Simulation summary

When an O atom (bonded to 2 In and 2 Ga; 3.05 Å from the defect) at an O vacancy (charge 0; the missing O was bonded to 3 In; nearest metals In at 1.7 Å, In at 1.9 Å, In at 2.0 Å, Zn at 3.1 Å and Zn at 3.4 Å) in low-density amorphous InGaZnO4 (4.75 g/cm³) is calculated with DFT (r2SCAN) (remark: not checked against measurements; a learned potential made the glass; with the core hole its sign may differ), the O 1s BE shift (initial state only) vs. mean O BE of the defect-free film is -0.20 eV and the initial-state chemical shift of the O 1s XPS binding energy from the same atom's defect-free value is 0.17 eV.